Calculated properties

Compound; Space group; System; Theory; Result
Co₄Ge₂Hf₃Si₂; Immm; neutral V(Ge), 33-atom supercell; PBEsol; N(E) within ~0.4 eV of EF 0.688 states/eV per atom
(112̄0)-oriented Br₆CrMgRb surface; P312; 13.3 Å thick; r²SCAN; electron affinity χ 5.40 eV